Simulation summary

adsorption system of GeH4 on hydroxylated HfO2(001) (monoclinic phase), 7.6 bridging OH nm^-2, not dissociated, surface concentration 0.95E14 cm-2 by r²SCAN+rVV10 -> shortest bond from adsorbate H to surface Hf 2.70 Å, largest change in Ge-H bond length on adsorption 0.017 Å
zero-bias MIM junction of FE HfO2(111) (Pca2_1) with Ru(0001) on both sides, 6 cation planes thick, hcp Ru strained to fit the film, abrupt single-domain model, polarization counted from cubic fluorite, with 1/2 O added for each outermost cation at its top interface, at the top electrode by TASK on r²SCAN+rVV10 geometries (remark: the same calculation in r2SCAN+rVV10 missed its lab check; includes any change in the interface's bonding) -> change in the electron barrier on polarization switching (pointing away from the electrode minus toward it) -0.10 eV
sublimation 1/2 Hf2(C8H14NO2)2(OiPr)6(s) → HfC17H35NO5(g) (C8H14NO2 has SMILES COCCN=C(C)C=C(C)[O-]), P-1 molecular crystal, 1 f.u. per primitive unit cell, hypothetical packing using the Zr analogue as template by r²SCAN-D4//rev-vdW-DF2 (remark: the same calculation in rev-vdW-DF2 missed its lab check on differences between like compounds) -> static sublimation energy (no vibrations) 157.3 kJ/mol, sublimation enthalpy at 298 K 151.7 kJ/mol
amorphous In-Ga oxide (In:Ga = 1:1), O atom (bonded to 3 In and 1 Ga; 3.45 Å from the defect) at an O vacancy (charge +2; the missing O was bonded to 2 In and 1 Ga; nearest metals In at 1.9 Å, In at 2.3 Å, Ga at 2.6 Å, Ga at 3.1 Å and In at 3.2 Å) by DFT-r2SCAN (remark: such values missed their lab check; a learned potential made the glass) -> quadrupole coupling C_Q of ¹⁷O -2.64 MHz, field-gradient asymmetry η 0.32
reaction CpH* → (Cp)* + H* on Ni-terminated δ-Ni2Si(100) (axes b < a < c) precovered with 15.3 Si per nm², slab cell with a surface area of 1.05 nm² by harmonic transition-state theory on optB88-vdW//rev-vdW-DF2 (remark: the same calculation in rev-vdW-DF2 missed its lab check on clean surfaces' barriers; the surface itself rearranges) -> log10 of the backward rate constant in s⁻¹ (300 °C, per site at unit coverages) 3.8
HCO adsorbed on Ru(10-15) precovered with 8.9 CO per nm², 1.35 nm² cell by optB88-vdW//rev-vdW-DF2 (remark: the same calculation in rev-vdW-DF2 missed its lab check on clean surfaces; the layer rearranges into a higher form than its reference, and a lower one may exist; the search may have missed a lower arrangement of the layer) -> formation energy (against CH4(g), H2O(g) and H2(g)) 1.57 eV, change in adsorption energy from the clean surface (positive if weaker) 0.86 eV
alpha-Al2O3 (space group R-3c), interstitial Pt, net spin 1 μB at charge -1 and 0 μB at charge -2, in a metastable form at charge -2 by DFT-HSE06 (remark: one charge is never the lowest (negative U); such energies were too low in their lab check) -> vertical emission energy if radiative (electron capture at charge -1) 0.53 eV, vertical photoionization energy (electron release from charge -2) 3.60 eV, vertical emission energy if radiative (hole capture at charge -2) 4.52 eV, vertical photoionization energy (hole release from charge -1) 7.58 eV
h-BN, N-site C neighboring N-site C (C_N–C_N), at the measured lattice, charge +1, spin 1/2, about C2v symmetry, nucleus: B with 2 N at 1.42 to 1.43 Å and 1 C at 1.52 Å, 1.52 Å from the atom with the most spin, mean of 2 alike by DFT-HSE06 (remark: in a test radical the isotropic part was over 25% off the all-electron value) -> isotropic ¹¹B hyperfine coupling a -8.05 MHz, axial ¹¹B hyperfine coupling b (A∥ = a + 2b) -0.96 MHz
bare GaAs (110) substrate, S atom (in SH; bonded to H, and to Ga of the surface) of the adsorbed product of the step H2S → SH* + H* (H2S dissociates at a bond to H), adsorbate coverage of 0.74 per nm² by HSE06 ΔSCF on r²SCAN+rVV10 geometries (remark: its lab check passed, but had no case like this; the product may have lower forms) -> core-level S 2p3/2 binding energy (from the vacuum level of the adsorbate-free surface, calibrated to one measured line) 166.29 eV
ZrSiO4 (space group #141), Si-site P neighboring an O vacancy defect (P_Si–Vac_O), charge 0, spin 1/2, about Cs symmetry, nucleus: P with 3 O at 1.60 to 1.63 Å, part of the defect, 3.08 Å from the atom with the most spin by r²SCAN on HSE06 geometries -> net spin on the atom (in its Voronoi cell) 0.105 electrons
Q³ α-cristobalite SiO2(101) surface (4.9 SiOH nm⁻²), band of the rock of CH3 bonded to Si (mixed with the antisymmetric Si-C stretch of CH3 bonded to Si; the 2nd highest in wavenumber of 3 such; 2 modes per cell) at the reacting site before the step O-SiMe3* + InMe3 → O-InMe2* + SiMe4 (earlier: SiMe3(NMe2) binds at O-H and loses NMe2 as HNMe2), 1.6 nm² per periodic cell by rev-vdW-DF2 (remark: such values missed their lab check in r2SCAN+rVV10) -> harmonic wavenumber (intensity-weighted mean) 748 cm-1
the reaction CH3CH2OH* → CH3CH2O* + H* on Mo(110) precovered with 1.7 PhEt per nm², 1.75 nm² cell, PhEt: ethylbenzene by harmonic transition-state theory on optB88-vdW//rev-vdW-DF2 (remark: the same calculation in rev-vdW-DF2 missed its lab check on clean surfaces' barriers; the search may have missed a lower arrangement of the layer; any barrier to entering the layer is left out) -> log10 of the reaction probability per collision from the gas (300 °C, if the layer doesn't block it) 0.0
rutile MgF2 (space group #136), Mg-site Bi (Bi_Mg) by DD-RSH-CAM -> lowest stable charge -5 e
non-crystalline In-Zn oxide of metal composition In:Zn = 2:1, O atom (bonded to 3 In and 1 Zn; 2.91 Å from the defect) at an O vacancy holding one H (charge +1; as H on metal; the missing O was bonded to 3 In and 1 Zn; nearest metals In at 2.1 Å, In at 2.2 Å, In at 2.5 Å, Zn at 2.7 Å and In at 3.6 Å) by LAK on r²SCAN geometries (remark: such values missed their lab check; a learned potential made the glass; includes a lasting rearrangement of the glass; the sign means little, as η is near 1) -> quadrupole coupling C_Q of ¹⁷O 2.34 MHz
GaN(0001) at θ(Cl) = 0.75 ML with respect to top-layer Ga, ligand transfer Cl* + H(Me2amd) → Me2amd* + HCl (Me2amd = N,N'-dimethylacetamidinate), which hands Me2amd to a top Ga atom (originally bonded to 3 N and 2 Cl), 1.05 nm² slab cell by r²SCAN+rVV10 (remark: this method missed its lab check on barriers; a higher saddle may lie on the way; a lower path may exist; the polar slab has an unscreened field; the saddle may be that of another motion) -> activation barrier (from the adsorbed state) 1.53 eV, transition-state energy (relative to the separated reactants) 1.07 eV, reverse barrier (from an intermediate) 0.94 eV
H-elimination step cyclo[C(CH3)CH(O)CHCHCH]* → cyclo[C(CH3)CH(O)CHCCH]* + H* on an Ir(100) slab by RPBE//rev-vdW-DF2 (remark: not checked against measurements) -> reaction energy (each species adsorbed separately) 0.35 eV
CO on an otherwise clean Re(0001) surface, not dissociated, surface concentration 0.95E14 cm-2 by r²SCAN+rVV10 -> deformation energy of the surface 0.11 eV, deformation energy of the adsorbate 0.22 eV, interaction energy of the deformed adsorbate and surface -2.49 eV, nonlocal dispersion term of the adsorption energy -0.19 eV, zero-point energy change on adsorption 0.03 eV, highest harmonic wavenumber of the adsorbate 1714 cm-1
fluorinated monoclinic ZrO2(001), with 7.5 bridging F per nm², after replacing 3.7 O per nm² by 2 F each, reaction O(surface) + 2 HF(g) → 2 F(surface) + H2O(g), 1.07 nm² cell by (RPA+rSE)@PBEsol//r²SCAN+rVV10 (remark: not checked against measurements; rSE may overbind here) -> mean reaction energy (from zero up to this coverage) -1.81 eV
OH–Si(111) with one OH on every atop site, band of the O-H stretch of OH bonded to Si (8 modes per cell) at the reacting site before the step O-H* + HfCl4 → O-HfCl3* + HCl, 1.2 nm² per periodic cell by DFT-PBEsol (remark: an idealized termination) -> mean length of the stretching bonds 0.975 Å
Co(CO)3* → Co(CO)2* + CO* on Si-terminated CoSi2(111) by rev-vdW-DF2 (remark: this method missed its lab check; the barrier may be far too high, as the top wasn't joined to the reactant; no saddle, as the path falls straight to the products) -> energy of the proposed path's top above the adsorbed reactant 0.46 eV
excess Ag atom in non-crystalline HfO2, averaged over the lowest-energy site in each cell by r²SCAN+rVV10 on r²SCAN geometries (remark: not checked against measurements; a learned potential made the glass; charge or spin leaves the guest in some cells) -> transition level above valence band (+2/+1) 0.21 eV
gas-phase abstraction Co(Me-amd)2 + CH3 → Co(CH3NC(CH2)NCH3)(Me-amd) + CH4, Me-amd: N,N'-dimethylacetamidinate by ωB97M-V//ωB97X-D3(BJ) (remark: this method missed its lab check on transition metals' reaction enthalpies; a ground state's spin is unsure) -> reaction enthalpy at 298 K -29.2 kJ/mol, Gibbs energy of reaction at 100 °C and 1 bar -27.2 kJ/mol, Gibbs energy of reaction at 200 °C and 1 bar -26.9 kJ/mol, Gibbs energy of reaction at 300 °C and 1 bar -26.5 kJ/mol, Gibbs energy of reaction at 400 °C and 1 bar -26.2 kJ/mol
low-density a-InGaZnO4 (5.24 g/cm³) with interstitial O, at a site where it rests at charge 0 as a peroxide ion, with O bonded to Zn at 1.96 Å, Zn at 2.10 Å, In at 2.23 Å, and O bonded to Zn at 2.01 Å, In at 2.32 Å by DFT-HSE06 (remark: a learned potential made the glass; not checked against measurements, and a related check on crystals missed; a single hole may be bound too weakly; one site in one model; a lower form exists) -> transition level below conduction band (-1/-2) 1.49 eV, transition level above valence band (-1/-2) 1.17 eV
α-Ga2O3 (R-3c) with Nb on 3.12% of the Ga sites (1.3×10²¹ cm⁻³), periodic array of neutral dopants, at the undoped r2SCAN lattice, no spin-orbit coupling by LAK on r²SCAN geometries (remark: not checked against measurements) -> share of the conduction band edge on Nb 0.4 %, spin splitting of the conduction band edge (minority minus majority) 0.020 eV
SiH3 adsorbed at Co/Si-terminated CoSi(100) with 3.2 nm⁻² of pre-adsorbed Me-amd, 1.56 nm² cell, Me-amd: N,N'-dimethylacetamidinate by r²SCAN+rVV10//rev-vdW-DF2 (remark: the same calculation in rev-vdW-DF2 missed its lab check on clean surfaces; the layer has a lower arrangement that the search missed; the slab's lower magnetic state isn't used; the clean surface's cell may differ in width) -> change in adsorption energy from the clean surface (positive if weaker) 0.51 eV
F_O in a-Ga2O3, 3-fold O site, pre-defect bonds to Ga of 1.84/1.84/1.91 Å by DFT-HSE06 (remark: a learned potential made the glass; not checked against measurements; one site in one model; one of its charges may have a lower form; may include the glass's own relaxation; the ion has left its site, so it's more like an interstitial near a neutral vacancy; includes a lasting rearrangement of the glass) -> transition level below conduction band (+1/-1) 0.04 eV
β-ZrF4(100), reaction Zr* + en(g) → Zr(en)* (en = ethylenediamine) at a top Zr atom (originally bonded to 6 F), 1.54 nm² cell by r²SCAN+rVV10 (remark: not checked against measurements) -> reaction energy of the ligand's uptake -2.81 eV
4H-SiC (space group #186), Si-site B neighboring Si-site Mg (B_Si–Mg_Si), 4H polytype, charge -2, spin 1/2, on the quasi-cubic site of Si and the quasi-cubic site of Si, about C1 symmetry, nucleus: B with 4 C at 1.67 to 1.78 Å, part of the defect, 1.67 Å from the atom with the most spin by DFT-HSE06 -> quadrupole coupling eQVzz/h of ¹¹B -0.50 MHz, field-gradient asymmetry η 0.80, net spin on the atom (in its Voronoi cell) -0.006 electrons, net s spin on the atom (in its PAW sphere) -0.004 electrons, net p spin on the atom (in its PAW sphere) -0.009 electrons
beta-Si3N4 (space group #176), Si-site Re (Re_Si), charge +1, spin 1, about Cs symmetry, nucleus: Si with 4 N at 1.71 to 1.75 Å, 3.15 Å from the atom with the most spin by DFT-HSE06 -> net spin on the atom (in its Voronoi cell) 0.009 electrons, net s spin on the atom (in its PAW sphere) 0.002 electrons, net p spin on the atom (in its PAW sphere) 0.006 electrons, net d spin on the atom (in its PAW sphere) 0.002 electrons
non-crystalline Ga-Zn oxide of metal composition Ga:Zn = 1:2, Zn atom (bonded to 4 O; 2.36 Å from the defect) at interstitial H (charge +1; as a hydroxyl; nearest metals Zn at 2.4 Å, Zn at 2.4 Å, Zn at 2.4 Å, Ga at 2.6 Å and Zn at 2.8 Å) by HSE06 on r²SCAN geometries (remark: such values missed their lab check; a learned potential made the glass; includes a lasting rearrangement of the glass) -> quadrupole coupling C_Q of ⁶⁷Zn 33.0 MHz
dangling bond on a Si atom bonded to three N, with H added, near the interface of Si3N4 on GaN(1-100), 5.0 Å into the a-Si3N4 from interface 2 by HISS (remark: one site in one model; shallow levels aren't counted; a lower structure may be missing; a form with H as a separate proton is probably lower) -> stable charge across the gap of GaN 0.00 e
AlHF2 adsorbed on Al-terminated Ni2Al3(10-11) by rev-vdW-DF2 -> shortest bond from adsorbate Al to surface Al 2.54 Å, shortest bond from adsorbate F to surface Al 1.88 Å, Al-F bond length within the adsorbate 1.87 Å, Al-H bond length within the adsorbate 1.59 Å